{"formula": "triclinic Sn3TiF12", "sg": "No. 2", "xc": "r2SCAN meta-GGA", "bulk modulus B_0 [GPa]": 15}
{"formula": "monoclinic HfGe2", "sg": "No. 12", "xc": "r2SCAN meta-GGA", "magnetization M [μB per atom]": 0.00}
{"formula": "tetragonal Rh4Y5Ge10", "sg": "No. 127", "case": "(1 0 0) surface", "xc": "r2SCAN meta-GGA", "E_vac − E_F [eV]": 4.09}
{"formula": "orthorhombic Mo2Ta2KSi8N16", "sg": "No. 63", "xc": "r2SCAN meta-GGA", "magnetization M [μB per atom]": 0.00}
{"formula": "tetragonal NiZn2O4", "sg": "No. 91", "xc": "HSE06 hybrid DFT", "calculated smallest direct band-gap energy E_g,dir [eV]": 2.31}
{"formula": "trigonal ZnMn16Ca7As16", "sg": "No. 156", "xc": "r2SCAN meta-GGA", "ΔH_f [eV/atom]": -0.82}
{"formula": "orthorhombic MnCo2Sb", "sg": "No. 63", "xc": "r2SCAN meta-GGA", "bulk modulus B_0 [GPa]": 88}
{"formula": "monoclinic Al3CuO6", "sg": "No. 5", "xc": "r2SCAN+U", "ΔH_f [eV/atom]": -2.65}
{"formula": "BiGeTe3", "sg": "Cmc21", "xc": "r2SCAN+rVV10", "interlayer sliding barrier [meV/Å^2]": 1.59, "interlayer slip barrier (harder-to-shear interface if there are two) [meV/Å^2]": 1.59}
{"formula": "monoclinic ordered ZnGa0.75Al1.25O4", "sg": "No. 3", "case": "Au(i)", "xc": "r2SCAN, against HSE06's band edges", "ionisation energy of the defect's deepest level with respect to the closer band edge [eV]": 1.27}
{"formula": "tetragonal Sc2GeSe", "sg": "No. 129", "xc": "r2SCAN meta-GGA", "bulk modulus B_0 [GPa]": 79}
{"formula": "tetragonal AlIn2AuAs2Te2", "sg": "No. 115", "xc": "r2SCAN+rVV10", "ΔH_f [eV/atom]": -0.33}
{"formula": "triclinic W6OsHfBa16O40", "sg": "No. 1", "xc": "r2SCAN meta-GGA", "bulk modulus B_0 [GPa]": 81}
{"formula": "Mo8GeSi15", "sg": "P4mm", "xc": "r2SCAN meta-GGA", "bulk modulus B_0 [GPa]": 217}
{"formula": "cubic Sn13Pd4Ca3", "sg": "No. 223", "case": "slab: large", "xc": "r2SCAN meta-GGA", "remark": "+0.85 eV on another face", "atomic hydrogen adsorption energy minus CO adsorption energy from the r²SCAN meta-GGA [eV]": 1.13}
{"formula": "Cs5Y6CuSe6S6", "sg": "P321", "xc": "r2SCAN+rVV10", "mean atomic volume [Å3/atom]": 30.1}